[r2SCAN+rVV10] (2×1) Si(100) with H on every dimer atom, one each, after 3.4 nm⁻² of the H is displaced by F, removal of one surface atom as SiF4(g), 1.18 nm² slab cell (remark: not checked against measurements; an upper bound): lowest-energy removal cost among the sites examined, any ligands taken off the surface = 5.02 eV
[rev-vdW-DF2//r2SCAN+rVV10] Cu(110) + 2.8 Cl/nm² (adsorbed on the bare surface), removal of one surface atom as CuCl2(g), 0.72 nm² slab cell (remark: not checked against measurements; an upper bound): lowest-energy removal cost among the sites examined, any ligands taken off the surface = 4.36 eV